DFT results

We ran r²SCAN on the O_i–P_Cu defect pair in cubic copper (Fm-3m, #225) (108-atom host supercell, defects separated by 1.64 Å, no host atom adjacent to both, 4 copper atoms next to the oxygen) and found that its change in the relaxation volume on pairing is -0.3 Å³, its largest displacement of a host atom is 0.14 Å, its Bader charge of O is -1.37 e, its shortest O-Cu distance is 2.09 Å, its Bader charge of P is 0.38 e and its shortest P-Cu distance is 2.22 Å.